Relaxed structures from a DFT study of these cases:
- an O vacancy with added S near the interface of amorphous La2O3 on amorphous SiO2
- an O vacancy near the interface of amorphous La2O3 on amorphous SiO2

They can include metastable forms and reference structures, such as a clean host or a free molecule. Learned potentials proposed many of the starting structures, and made any amorphous part.

A periodic cell (La36O123SSi35, charge +2), relaxed in r2SCAN:
195
Lattice="11 0 0 0 11 0 0 0 26.0342" pbc="T T T"
La 4.89 10.5 0.025
La 1.322 0.877 0.328
O 4.737 5.784 0.265
O 0.93 8.153 0.342
O 5.807 8.152 0.273
O 2.765 3.394 0.611
O 7.428 10.853 0.584
O 9.973 0.465 0.831
La 8.715 2.981 0.795
O 0.174 3.345 0.841
La 10.288 6.391 0.796
O 2.958 10.432 1
La 2.785 6.995 1.334
O 6.016 3.199 1.518
O 8.72 4.912 2.204
O 9.429 8.119 2.449
La 7.263 9.012 2.389
O 5.316 10.666 2.424
O 0.918 6.04 2.461
La 6.285 5.322 2.675
O 1.386 1.188 2.84
O 8.548 2.079 2.961
La 2.301 3.807 2.982
O 3.946 5.534 3.185
La 10.128 0.208 3.292
O 2.713 8.202 3.299
La 2.985 10.49 3.348
La 6.344 1.556 3.422
O 6.293 7.489 3.921
La 0.124 7.569 4.042
La 9.37 3.984 4.344
O 7.98 10.301 4.293
O 6.804 4.072 4.504
O 3.546 2.682 4.611
O 0.516 9.825 4.555
O 0.819 3.997 4.785
La 3.928 7.124 5.016
O 10.285 1.684 5.099
La 1.556 1.817 5.63
O 9.703 6.048 5.677
O 3.023 10.835 5.723
O 6.205 1.417 5.76
La 7.377 8.419 5.925
O 1.652 7.447 5.98
La 5.189 3.589 6.17
La 8.538 0.903 6.423
O 5.204 8.321 6.623
La 1.254 5.274 6.687
O 3.651 5.369 6.764
La 1.266 9.57 6.852
La 4.894 10.785 7.218
O 7.262 10.284 7.429
O 8.742 3.065 7.5
O 10.206 10.452 7.591
O 1.499 2.929 7.721
La 8.679 5.536 7.881
O 7.714 7.587 8.138
O 6.293 4.802 8.185
O 4.854 2.062 8.309
O 2.854 10.135 8.39
O 10.954 5.326 8.585
La 5.228 6.97 8.841
La 7 2.787 9.225
La 10.552 2.87 9.221
La 8.808 9.543 9.193
La 3.204 3.347 9.343
O 5.317 9.219 9.823
O 8.86 1.285 9.955
O 8.684 4.359 10.124
O 3.18 6.364 10.363
O 10.258 8.047 10.497
La 3.364 10.435 10.487
La 0.813 6.174 10.598
O 2.685 1.576 10.723
O 1.1 3.785 10.714
O 6.143 6.616 11.102
O 6.563 2.466 11.6
O 4.189 3.791 11.584
O 8.358 9.894 11.557
La 6.329 8.851 11.871
La 8.047 5.318 12.093
S 2.315 8.351 12.131
La 8.556 1.165 12.213
O 5.018 10.795 12.369
Si 5.432 3.212 12.473
La 1.992 2.724 12.569
La 4.23 6.059 12.557
La 10.079 8.673 12.698
O 10.534 6.178 12.786
O 0.114 1.409 12.975
O 1.627 9.683 13.053
O 6.029 4.521 13.195
O 1.898 5.079 13.186
O 8.919 3.379 13.252
O 8.1 7.54 13.38
O 4.673 2.178 13.517
Si 4.859 0.571 13.752
Si 0.55 5.603 13.918
O 5.614 7.647 13.933
O 9.557 10.672 13.996
Si 10.664 0.757 14.405
O 3.448 0.157 14.454
Si 7.06 7.662 14.645
Si 2.182 10.17 14.559
O 6.194 0.344 14.658
Si 9.501 3.459 14.751
O 10.826 4.424 14.776
O 0.945 6.83 14.953
O 0.954 0.041 15.147
O 10.005 1.99 15.269
O 2.602 8.832 15.329
O 3.537 6.27 15.385
O 7.345 9.085 15.387
O 8.309 4.029 15.705
O 7.409 6.513 15.727
Si 2.28 7.297 15.737
Si 6.746 10.471 15.93
O 5.663 4.66 16.181
Si 7.25 5.053 16.384
Si 4.257 5.346 16.572
O 7.868 0.295 16.747
O 3.124 4.246 16.938
O 5.467 10.205 16.881
O 2.134 7.308 17.346
O 0.996 2.841 17.728
O 4.511 6.351 17.821
O 7.611 5.089 17.973
Si 8.331 1.079 18.078
O 9.937 1.277 18.117
O 7.594 2.516 18.199
Si 2.41 3.481 18.17
Si 3.382 7.379 18.396
Si 5.232 9.836 18.434
O 3.967 8.859 18.529
O 3.445 2.324 18.612
Si 10.786 2.5 18.756
O 9.781 3.769 18.93
Si 8.159 3.875 18.893
O 6.585 9.127 19.02
O 4.895 0.189 19.258
O 7.931 0.3 19.429
O 2.009 4.481 19.392
Si 3.804 1.253 19.764
O 2.901 6.897 19.836
Si 7.639 9.846 20.027
O 2.47 0.46 20.221
O 0.412 2.113 20.208
O 9.069 9.116 20.276
O 7.618 4.012 20.412
Si 2.565 5.484 20.526
Si 1.141 0.924 21.037
O 4.424 2.115 21
O 3.93 4.794 21.054
O 0.077 10.727 21.149
O 0.385 8.136 21.217
Si 10.301 9.331 21.331
O 6.817 10.019 21.407
Si 4.434 3.492 21.839
O 1.56 5.865 21.752
Si 7.474 3.785 21.991
Si 1.391 7.415 22.264
O 2.921 8.022 22.289
O 5.902 3.789 22.423
O 1.693 1.448 22.47
O 8.065 2.348 22.491
O 8.146 5.01 22.796
O 9.616 9.329 22.791
Si 6.351 10.003 22.917
O 3.501 3.321 23.163
O 4.808 9.601 23.208
Si 3.896 8.287 23.527
O 6.449 0.479 23.583
Si 2.475 2.146 23.693
O 0.856 7.707 23.764
O 7.227 8.934 23.757
Si 7.615 1.603 23.867
O 4.879 7.076 23.95
Si 8.812 8.655 23.987
O 9.061 7.076 24.148
Si 8.336 5.619 24.274
O 8.867 0.82 24.552
O 1.315 2.92 24.564
O 3.381 1.301 24.738
O 0.946 10.282 24.723
O 7.035 2.642 24.935
O 3.044 8.618 24.883
Si 1.338 8.773 24.949
O 6.907 5.9 25.036
O 9.226 4.772 25.274
Si 5.609 6.825 25.402
O 9.206 9.3 25.419
La 4.931 3.516 25.578
O 1.382 5.483 25.748
Si 1.361 3.907 25.912
Si 8.863 10.834 25.882

A periodic cell (La36O123SSi35, charge +3, net moment 1 μB), relaxed in r2SCAN:
195
Lattice="11 0 0 0 11 0 0 0 26.0342" pbc="T T T"
O 5.93 8.171 0.247
O 4.69 5.86 0.278
La 1.35 0.844 0.358
O 0.978 8.161 0.41
O 7.435 10.9 0.622
La 8.776 2.977 0.652
O 2.716 3.622 0.667
O 10.009 0.435 0.792
La 10.132 6.591 0.761
O 0.139 3.245 0.972
O 3.041 10.51 1.028
La 2.624 6.717 1.441
O 5.581 3.171 1.657
O 8.656 5.033 2.004
La 7.223 9 2.357
O 5.376 10.568 2.428
O 0.558 5.982 2.554
O 9.485 8.428 2.575
O 8.658 2.145 2.778
La 6.376 5.276 2.787
O 1.544 1.114 2.935
La 2.978 3.386 3.03
La 10.091 0.151 3.241
O 3.976 5.497 3.277
O 2.549 8.143 3.3
La 6.44 1.536 3.354
La 3.143 10.444 3.381
La 10.122 4.052 3.772
O 6.316 7.503 3.953
La 0.176 7.65 4.137
O 7.956 10.521 4.25
O 4.139 2.087 4.506
O 6.772 3.915 4.508
O 1.431 3.732 4.723
O 0.34 9.97 4.859
O 10.306 1.861 4.963
La 3.974 7.211 5.022
O 10.183 5.665 5.466
O 5.963 1.217 5.714
La 1.455 1.582 5.68
O 3.038 10.539 5.809
La 7.375 8.7 5.922
O 1.714 7.455 6.079
La 8.57 1.144 6.316
La 5.317 3.628 6.265
La 1.417 5.176 6.649
O 3.846 5.431 6.599
O 5.254 8.34 6.764
La 1.245 9.536 7.003
La 4.817 10.74 7.441
O 7.373 10.487 7.492
O 8.677 3.062 7.602
La 8.805 5.579 7.631
O 8.737 7.932 7.576
O 10.428 0.284 7.686
O 1.622 2.869 7.651
O 6.401 5.014 8.042
O 5.016 2.218 8.311
O 10.916 5.155 8.454
O 2.696 10.447 8.514
La 4.897 6.776 8.756
La 10.607 2.645 9.06
La 9.1 9.816 9.101
La 7.058 2.992 9.341
La 3.178 3.258 9.428
O 2.914 5.807 9.595
O 4.999 9.128 9.779
O 8.853 1.382 10.086
O 8.597 4.668 10.122
La 0.731 6.03 10.439
O 10.598 8.316 10.365
O 0.997 3.66 10.691
La 3.112 10.317 10.666
O 2.713 1.508 10.895
O 5.878 6.552 11.115
O 8.333 9.825 11.385
O 6.516 2.474 11.646
O 4.13 3.808 11.689
La 6.263 8.795 11.705
La 8.018 5.296 12.164
La 8.451 1.095 12.27
S 2.258 8.15 12.403
O 4.954 10.694 12.376
Si 5.37 3.171 12.537
La 1.875 2.722 12.608
La 10.097 8.67 12.575
O 10.476 6.175 12.749
La 4.275 6.003 12.806
O 0.053 1.298 12.926
O 1.723 9.672 13.03
O 1.868 5.122 13.099
O 8.87 3.321 13.225
O 5.988 4.456 13.305
O 8.076 7.597 13.286
O 4.633 2.093 13.541
Si 4.847 0.488 13.759
Si 0.513 5.591 13.861
O 5.624 7.658 13.916
O 9.538 10.563 13.987
Si 10.629 0.675 14.373
O 3.49 0.058 14.548
O 6.228 0.284 14.607
O 10.85 4.318 14.643
Si 7.09 7.684 14.598
Si 2.185 10.132 14.603
Si 9.489 3.398 14.71
O 0.886 6.723 15.001
O 0.945 0.021 15.119
O 9.968 1.92 15.219
O 3.511 6.24 15.411
O 2.493 8.773 15.374
O 7.353 9.052 15.43
O 7.462 6.468 15.603
O 8.338 4.008 15.687
Si 2.212 7.229 15.773
Si 6.766 10.463 15.926
O 5.674 4.689 16.179
Si 7.275 5.051 16.348
Si 4.264 5.337 16.612
O 7.894 0.312 16.705
O 5.49 10.254 16.896
O 3.149 4.224 16.974
O 2.103 7.241 17.382
O 0.964 2.889 17.741
O 4.509 6.36 17.842
O 7.624 5.105 17.939
Si 8.326 1.098 18.049
O 9.929 1.305 18.118
O 7.58 2.531 18.165
Si 2.384 3.501 18.205
Si 3.369 7.384 18.407
Si 5.205 9.858 18.436
O 3.936 8.876 18.465
O 3.382 2.329 18.683
Si 10.764 2.529 18.775
Si 8.126 3.886 18.885
O 9.744 3.782 18.973
O 6.54 9.136 19.05
O 4.839 0.191 19.282
O 7.906 0.308 19.385
O 1.978 4.538 19.392
Si 3.761 1.254 19.822
O 2.914 6.936 19.866
Si 7.612 9.875 20.026
O 0.403 2.143 20.221
O 2.438 0.462 20.315
O 9.035 9.143 20.309
O 7.531 4.002 20.392
Si 2.541 5.522 20.539
Si 1.099 0.962 21.087
O 4.383 2.118 21.059
O 3.895 4.805 21.059
O 0.025 10.773 21.187
O 0.36 8.176 21.268
Si 10.27 9.366 21.359
O 6.797 10.11 21.404
O 1.531 5.895 21.764
Si 4.377 3.512 21.867
Si 7.408 3.799 21.979
Si 1.365 7.435 22.301
O 2.898 8.031 22.318
O 1.607 1.515 22.532
O 8.002 2.372 22.512
O 5.846 3.805 22.456
O 8.096 5.03 22.76
O 9.596 9.367 22.826
Si 6.307 10.049 22.901
O 3.421 3.39 23.188
O 4.77 9.631 23.191
Si 3.894 8.3 23.535
O 6.381 0.509 23.61
Si 2.399 2.223 23.743
O 7.186 8.987 23.741
O 0.858 7.702 23.821
Si 7.55 1.624 23.882
O 4.905 7.11 23.949
Si 8.757 8.678 23.981
O 8.98 7.098 24.133
Si 8.299 5.618 24.244
O 8.812 0.842 24.566
O 1.25 2.964 24.665
O 3.329 1.397 24.788
O 0.968 10.267 24.774
O 3.073 8.624 24.912
O 6.97 2.647 24.975
O 6.869 5.843 25.038
Si 1.375 8.759 25.002
O 9.251 4.798 25.209
Si 5.616 6.846 25.411
O 9.152 9.287 25.437
La 4.871 3.591 25.56
O 1.121 5.507 25.843
Si 8.851 10.838 25.887
Si 1.239 3.938 26.025
La 4.918 10.498 26.027

A periodic cell (La36O123SSi35, charge +3, net moment 1 μB), relaxed in r2SCAN:
195
Lattice="11 0 0 0 11 0 0 0 26.0342" pbc="T T T"
O 1.302 5.438 0.191
Si 1.353 3.829 0.262
O 5.689 8.035 0.258
O 0.962 8.196 0.332
La 1.4 0.759 0.464
O 7.448 10.841 0.593
La 8.778 2.983 0.668
La 10.187 6.629 0.748
O 10.023 0.408 0.77
O 2.77 3.314 0.925
O 0.15 3.188 1.137
O 3.08 10.316 1.05
La 2.893 7.112 1.31
O 5.973 3.267 1.617
O 8.801 5.023 2.066
La 7.24 8.951 2.373
O 5.437 10.544 2.353
O 0.843 5.955 2.532
O 9.529 8.282 2.473
O 8.719 2.055 2.771
La 6.586 5.26 2.873
O 4.176 5.803 2.877
O 1.371 0.709 2.979
La 10.091 10.997 3.216
La 6.505 1.486 3.31
La 3.067 3.809 3.312
O 2.625 8.241 3.362
La 3.278 10.53 3.438
La 10.07 3.868 3.861
O 6.44 7.498 4.033
La 0.247 7.549 4.169
O 7.91 10.417 4.19
O 4.137 2.031 4.336
O 6.915 3.787 4.533
O 1.288 3.616 4.737
La 4.046 7.183 4.944
O 10.307 1.659 4.954
O 10.932 9.566 5.072
O 10.173 5.646 5.459
O 5.863 1.022 5.639
O 3.755 4.936 5.562
La 1.421 1.502 5.758
O 2.89 10.498 5.882
La 7.409 8.661 6.001
O 1.821 7.349 6.065
La 5.371 3.421 6.225
La 8.651 1.001 6.375
La 1.525 5.094 6.703
O 5.272 8.195 6.827
La 1.229 9.373 7.156
O 8.757 2.984 7.523
O 10.473 0.116 7.638
La 8.837 5.509 7.574
O 7.335 10.449 7.578
La 4.744 10.621 7.551
O 1.553 2.795 7.697
O 8.677 7.838 7.712
O 6.371 4.858 7.958
O 5.01 2.029 8.263
O 10.941 5.25 8.476
O 2.669 10.37 8.634
O 2.973 5.432 8.772
La 5.076 6.672 8.872
La 10.591 2.787 9.22
La 9.157 9.77 9.175
La 7.095 2.835 9.251
La 3.205 3.088 9.409
O 4.968 9.029 9.789
O 8.907 1.306 10.05
O 8.714 4.395 10.037
La 1.018 6.114 10.315
O 10.962 8.545 10.361
O 1.101 3.824 10.745
O 6.483 6.614 10.884
La 2.757 10.266 10.888
O 2.578 1.491 10.972
S 3.442 7.55 11.183
O 8.382 9.804 11.412
O 6.475 2.382 11.506
O 4.163 3.896 11.6
La 6.295 8.757 11.773
La 8.152 5.366 12.013
La 8.46 1.12 12.265
O 4.866 10.672 12.332
Si 5.403 3.183 12.393
O 10.716 6.298 12.596
La 10.248 8.78 12.62
La 1.915 2.764 12.689
O 0.002 1.492 12.976
O 1.488 9.775 13.02
O 8.797 3.361 13.21
O 6.111 4.428 13.156
La 4.329 5.9 13.223
O 1.968 5.124 13.344
O 4.63 2.149 13.423
O 8.217 7.613 13.379
Si 4.744 0.526 13.68
Si 0.542 5.694 13.868
O 5.736 7.623 13.944
O 9.513 10.701 13.979
O 3.32 0.225 14.397
Si 10.593 0.818 14.415
Si 2.022 10.24 14.466
O 6.082 0.306 14.598
O 10.685 4.531 14.623
Si 7.201 7.737 14.647
Si 9.396 3.508 14.697
O 0.862 6.897 14.96
O 0.874 0.158 15.189
O 9.922 2.067 15.258
O 2.47 8.933 15.329
O 7.343 9.157 15.414
O 3.441 6.401 15.518
O 8.222 4.083 15.675
O 7.511 6.598 15.748
Si 2.142 7.434 15.798
Si 6.68 10.531 15.914
O 5.596 4.891 16.132
Si 7.227 5.151 16.379
O 7.801 0.422 16.664
Si 4.191 5.464 16.693
O 5.442 10.274 16.925
O 3.115 4.305 17.016
O 2.021 7.422 17.408
O 0.919 2.945 17.755
O 4.422 6.458 17.934
Si 8.264 1.163 18.021
O 7.533 5.148 17.976
O 9.869 1.36 18.113
O 7.518 2.591 18.169
Si 2.343 3.539 18.224
Si 3.27 7.494 18.462
Si 5.159 9.919 18.475
O 3.868 8.967 18.559
O 3.338 2.358 18.68
Si 10.71 2.574 18.781
Si 8.071 3.93 18.902
O 9.691 3.832 18.973
O 6.483 9.175 19.09
O 4.811 0.259 19.318
O 7.836 0.356 19.344
O 1.951 4.55 19.433
Si 3.726 1.32 19.852
O 2.79 6.98 19.887
Si 7.587 9.931 20.012
O 0.344 2.186 20.231
O 9.029 9.223 20.252
O 2.409 0.549 20.391
O 7.491 4.042 20.412
Si 2.486 5.553 20.57
Si 1.054 1.043 21.142
O 4.356 2.207 21.064
O 3.843 4.878 21.135
O 0.316 8.229 21.226
O -0.001 10.834 21.242
Si 10.235 9.424 21.335
O 6.84 10.168 21.427
O 1.457 5.925 21.778
Si 4.346 3.573 21.919
Si 7.382 3.81 21.993
Si 1.313 7.481 22.255
O 2.837 8.096 22.256
O 7.969 2.364 22.482
O 5.827 3.856 22.483
O 1.526 1.628 22.594
O 8.116 5.003 22.792
O 9.523 9.37 22.781
Si 6.285 10.102 22.898
O 4.732 9.698 23.117
O 3.419 3.399 23.252
Si 3.881 8.343 23.433
O 6.345 0.552 23.629
Si 2.379 2.252 23.821
O 4.96 7.191 23.766
O 0.807 7.725 23.781
O 7.138 9.053 23.794
Si 7.55 1.638 23.873
Si 8.714 8.693 23.961
O 8.93 7.114 24.108
Si 8.281 5.626 24.262
O 8.805 0.832 24.542
O 1.005 10.316 24.722
O 3.318 1.366 24.814
O 1.315 3.023 24.826
O 3.059 8.594 24.833
Si 1.359 8.797 24.924
O 7.015 2.687 24.958
O 6.84 5.849 25.034
O 9.255 4.864 25.259
Si 5.51 6.782 25.261
O 9.182 9.278 25.403
La 4.877 3.494 25.65
O 4.444 5.76 25.915
Si 8.867 10.826 25.859
La 4.942 10.426 25.997

A periodic cell (La36O123SSi35, charge +3, net moment 1 μB), relaxed in r2SCAN:
195
Lattice="11 0 0 0 11 0 0 0 26.0342" pbc="T T T"
Si 1.274 3.933 0.001
La 4.957 10.459 0.007
O 4.665 5.835 0.198
O 5.928 8.139 0.248
La 1.391 0.858 0.366
O 1.003 8.187 0.418
La 8.812 2.977 0.647
O 7.462 10.915 0.635
O 2.743 3.556 0.661
O 10.042 0.435 0.772
La 10.192 6.588 0.78
O 0.17 3.267 0.997
O 3.092 10.55 1.058
La 2.677 6.749 1.411
O 5.7 3.162 1.605
O 8.713 5.041 2.02
La 7.291 8.957 2.346
O 5.425 10.494 2.432
O 0.623 5.985 2.568
O 9.566 8.439 2.593
O 8.711 2.123 2.752
La 6.445 5.225 2.769
O 1.567 1.107 2.956
La 2.981 3.409 3.038
La 10.139 0.11 3.228
O 4.031 5.518 3.167
La 6.501 1.489 3.292
O 2.591 8.188 3.284
La 3.203 10.489 3.414
La 10.171 4.057 3.786
O 6.428 7.465 3.924
La 0.258 7.643 4.173
O 8.019 10.492 4.25
O 4.212 2.057 4.4
O 6.857 3.834 4.487
O 1.479 3.722 4.759
O 10.306 1.856 4.937
La 4.078 7.23 4.9
O 0.378 9.965 4.904
O 10.216 5.675 5.486
O 5.994 1.117 5.659
La 1.434 1.541 5.677
La 7.49 8.707 5.933
O 3.044 10.595 5.911
O 1.822 7.439 6.109
La 5.366 3.529 6.183
La 8.605 1.175 6.293
O 4.016 5.428 6.364
La 1.59 5.152 6.738
O 5.347 8.29 6.674
La 1.324 9.492 7.073
O 7.446 10.502 7.488
La 4.857 10.673 7.529
O 8.786 3.079 7.614
La 8.915 5.606 7.596
O 8.9 7.981 7.618
O 10.506 0.373 7.688
O 1.665 2.784 7.664
O 6.461 4.973 7.949
O 5.111 2.15 8.26
O 10.968 5.188 8.515
La 4.909 6.61 8.482
O 2.85 10.152 8.671
O 2.869 5.341 8.971
La 10.677 2.64 9.064
La 9.178 9.931 9.13
La 7.121 3.006 9.305
La 3.239 2.991 9.421
O 5.555 8.986 9.437
O 8.919 1.392 10.082
O 8.524 4.717 10.141
La 1.079 5.913 10.402
O 0.111 9.027 10.476
O 1.043 3.715 10.76
O 2.405 1.4 10.914
La 2.309 10.167 10.884
S 3.625 7.603 10.987
O 5.886 6.511 11.209
O 8.328 9.839 11.379
O 6.458 2.362 11.551
O 4.098 3.79 11.652
La 6.222 8.857 11.774
La 8.055 5.353 12.175
La 8.471 1.143 12.266
O 4.696 10.591 12.306
Si 5.352 3.11 12.45
La 10.159 8.812 12.644
La 1.894 2.72 12.687
O 10.586 6.315 12.657
O 0.036 1.384 13.022
La 4.32 5.922 13.137
O 1.416 9.616 13.147
O 8.845 3.374 13.22
O 6.036 4.347 13.244
O 1.901 5.18 13.172
O 8.069 7.652 13.307
O 4.577 2.05 13.444
Si 4.651 0.424 13.671
Si 0.513 5.697 13.848
O 5.631 7.682 14.003
O 9.45 10.683 14.014
O 3.241 0.169 14.432
O 6.022 0.158 14.538
Si 10.574 0.753 14.462
O 10.754 4.475 14.627
Si 7.117 7.74 14.64
Si 1.974 10.151 14.557
Si 9.44 3.487 14.717
O 0.875 6.85 14.972
O 0.808 0.054 15.273
O 9.929 2.036 15.267
O 2.487 8.88 15.425
O 3.444 6.337 15.505
O 7.368 9.11 15.465
O 8.258 4.062 15.68
O 7.499 6.535 15.652
Si 2.153 7.363 15.825
Si 6.654 10.485 15.898
O 5.613 4.837 16.161
Si 7.236 5.119 16.37
O 7.74 0.447 16.614
Si 4.204 5.426 16.692
O 5.432 10.215 16.919
O 3.117 4.283 17.024
O 2.021 7.326 17.433
O 0.918 2.937 17.731
O 4.438 6.431 17.928
Si 8.245 1.141 17.986
O 9.851 1.351 18.042
O 7.561 5.135 17.962
O 7.501 2.566 18.185
Si 2.337 3.524 18.229
Si 3.278 7.45 18.473
Si 5.159 9.873 18.474
O 3.86 8.932 18.562
O 3.337 2.341 18.669
Si 10.703 2.541 18.739
Si 8.072 3.909 18.9
O 9.69 3.798 18.965
O 6.478 9.13 19.105
O 4.833 0.237 19.286
O 7.876 0.281 19.291
O 1.938 4.526 19.446
Si 3.739 1.286 19.82
O 2.801 6.958 19.906
Si 7.59 9.891 20.018
O 0.343 2.119 20.174
O 2.424 0.488 20.318
O 9.012 9.156 20.31
O 7.49 4.03 20.409
Si 2.496 5.529 20.58
O 4.363 2.168 21.042
Si 1.068 0.975 21.068
O 3.884 4.854 21.073
O 0.019 10.766 21.178
O 0.328 8.167 21.286
Si 10.249 9.37 21.361
O 6.827 10.2 21.413
O 1.499 5.887 21.819
Si 4.358 3.549 21.871
Si 7.389 3.799 21.992
Si 1.341 7.44 22.323
O 2.873 8.039 22.325
O 1.56 1.562 22.505
O 7.974 2.353 22.485
O 5.827 3.822 22.479
O 8.113 5.004 22.777
O 9.582 9.39 22.829
Si 6.303 10.077 22.896
O 4.764 9.645 23.147
O 3.391 3.414 23.179
Si 3.897 8.314 23.517
O 6.367 0.519 23.648
Si 2.373 2.236 23.725
O 7.174 9.005 23.736
O 0.846 7.72 23.843
Si 7.558 1.624 23.877
O 4.927 7.135 23.915
Si 8.745 8.687 23.977
O 8.974 7.108 24.105
Si 8.317 5.621 24.249
O 8.821 0.834 24.551
O 3.314 1.396 24.747
O 1.236 2.971 24.668
O 0.994 10.289 24.775
O 3.09 8.634 24.908
O 7.017 2.675 24.958
O 6.88 5.838 25.03
Si 1.389 8.78 25.006
O 9.283 4.829 25.224
Si 5.617 6.832 25.379
O 9.144 9.284 25.439
La 4.893 3.564 25.533
O 1.186 5.506 25.859
Si 8.871 10.844 25.882

A periodic cell (La36O123SSi35, charge +4), relaxed in r2SCAN:
195
Lattice="11 0 0 0 11 0 0 0 26.0342" pbc="T T T"
O 5.718 8.219 0.237
La 1.26 0.792 0.28
O 4.704 5.851 0.301
O 0.832 8.061 0.314
O 7.297 10.914 0.511
O 2.825 3.188 0.593
La 10.505 6.027 0.61
La 8.557 2.956 0.81
O 0.191 3.491 0.807
O 9.867 0.462 0.856
O 2.958 10.39 0.992
La 2.82 7.16 1.361
O 6.085 3.359 1.45
O 8.777 5.028 2.169
La 6.875 9.205 2.308
O 0.921 6.158 2.473
La 6.292 5.452 2.627
O 5.301 10.767 2.569
O 1.347 1.235 2.742
La 2.374 3.888 2.941
O 8.458 2.139 3.004
O 3.943 5.649 3.107
La 10.194 0.395 3.312
O 2.689 8.3 3.344
La 2.952 10.611 3.391
La 6.122 1.85 3.46
O 8.97 9.069 3.622
O 6.214 7.594 3.833
La 0.258 7.71 4.113
La 9.388 4.091 4.334
O 8.149 10.13 4.287
O 3.725 2.643 4.387
O 6.788 4.229 4.495
O 0.645 9.98 4.558
O 0.931 4.059 4.769
La 3.96 7.168 5.019
O 10.338 1.824 5.121
La 1.638 1.927 5.649
O 6.349 1.453 5.724
O 9.748 6.107 5.654
O 3.099 10.95 5.772
La 7.459 8.314 5.942
O 1.63 7.521 5.95
La 5.282 3.664 6.279
La 8.64 1.002 6.511
O 3.662 5.363 6.622
O 5.268 8.311 6.613
La 1.265 5.324 6.706
La 1.35 9.684 6.91
La 5.003 10.784 7.229
O 7.391 10.241 7.303
O 8.749 3.107 7.545
O 1.55 2.98 7.705
O 10.347 10.628 7.667
La 8.719 5.547 7.969
O 6.305 4.844 8.178
O 7.799 7.611 8.161
O 4.922 2.112 8.285
O 2.987 10.081 8.389
O 10.988 5.314 8.605
La 5.247 7.009 8.898
La 8.896 9.567 9.212
La 7.024 2.818 9.321
La 10.601 2.857 9.257
La 3.239 3.425 9.405
O 5.392 9.254 9.826
O 8.849 1.304 9.953
O 8.7 4.385 10.155
O 3.229 6.176 10.217
O 10.345 8.088 10.472
La 3.419 10.476 10.508
La 0.865 6.172 10.615
O 2.711 1.601 10.716
O 1.119 3.777 10.726
O 6.142 6.634 11.122
O 8.41 9.884 11.543
O 4.229 3.772 11.631
O 6.598 2.454 11.664
La 6.367 8.868 11.904
S 2.378 8.364 12.149
La 8.082 5.318 12.164
La 8.587 1.147 12.255
O 5.035 10.814 12.364
Si 5.464 3.2 12.534
La 2.017 2.714 12.605
La 4.269 6.044 12.589
La 10.119 8.666 12.71
O 10.548 6.168 12.776
O 0.153 1.379 12.979
O 1.679 9.668 13.056
O 6.057 4.524 13.234
O 1.912 5.079 13.157
O 8.956 3.361 13.256
O 8.126 7.548 13.378
O 4.7 2.171 13.572
Si 4.888 0.558 13.77
Si 0.568 5.591 13.91
O 5.642 7.625 13.93
O 9.592 10.649 13.998
Si 10.703 0.729 14.416
O 3.485 0.131 14.47
O 6.241 0.298 14.634
Si 2.225 10.141 14.582
Si 7.086 7.638 14.654
Si 9.534 3.434 14.762
O 10.859 4.402 14.764
O 0.961 6.824 14.928
O 0.987 0.007 15.153
O 10.039 1.963 15.267
O 2.637 8.796 15.336
O 3.547 6.228 15.375
O 7.367 9.049 15.409
O 8.331 3.989 15.706
O 7.437 6.461 15.695
Si 2.296 7.261 15.735
Si 6.746 10.433 15.935
O 5.671 4.623 16.165
Si 7.258 5.012 16.374
Si 4.259 5.291 16.565
O 7.84 0.262 16.771
O 5.43 10.168 16.836
O 3.126 4.183 16.904
O 2.128 7.251 17.339
O 0.964 2.809 17.689
O 4.497 6.284 17.825
O 7.605 5.06 17.961
Si 8.302 1.046 18.102
O 9.906 1.244 18.107
Si 2.384 3.436 18.134
O 7.564 2.482 18.224
Si 3.374 7.323 18.392
Si 5.206 9.793 18.39
O 3.954 8.804 18.506
O 3.4 2.274 18.606
Si 10.762 2.469 18.728
O 9.761 3.735 18.933
Si 8.141 3.849 18.889
O 6.575 9.093 18.951
O 4.869 0.141 19.223
O 1.98 4.452 19.342
O 7.917 0.259 19.456
Si 3.768 1.19 19.738
O 2.893 6.853 19.838
Si 7.599 9.789 19.999
O 2.44 0.384 20.203
O 0.399 2.063 20.17
O 9.011 9.049 20.3
O 7.584 4.013 20.404
Si 2.531 5.429 20.494
Si 1.098 0.857 20.986
O 4.389 2.038 20.992
O 3.873 4.716 21.048
O 0.024 10.672 21.134
O 0.328 8.081 21.216
Si 10.248 9.278 21.335
O 6.727 9.913 21.362
O 1.527 5.807 21.726
Si 4.396 3.419 21.816
Si 7.423 3.799 21.974
Si 1.344 7.348 22.232
O 2.86 8 22.273
O 1.629 1.389 22.43
O 5.852 3.752 22.42
O 8.039 2.383 22.509
O 8.039 5.065 22.772
O 9.596 9.27 22.823
Si 6.321 9.931 22.879
O 3.487 3.226 23.167
O 4.769 9.568 23.245
O 6.448 0.418 23.522
Si 3.83 8.253 23.508
Si 2.438 2.051 23.635
O 7.187 8.857 23.73
Si 7.563 1.586 23.836
O 0.814 7.594 23.753
O 4.815 7.046 23.942
Si 8.771 8.619 24.016
Si 8.259 5.606 24.265
O 9.041 7.042 24.252
O 8.829 0.846 24.554
O 1.314 2.823 24.564
O 3.303 1.133 24.654
O 0.842 10.194 24.725
O 6.908 2.565 24.927
O 2.968 8.592 24.866
Si 1.255 8.685 24.916
O 6.843 5.905 25.056
O 9.117 4.652 25.204
Si 5.557 6.864 25.392
La 4.927 3.645 25.49
O 9.093 9.306 25.457
O 1.636 5.381 25.723
La 4.753 10.583 25.827
Si 1.481 3.804 25.891
Si 8.765 10.856 25.871
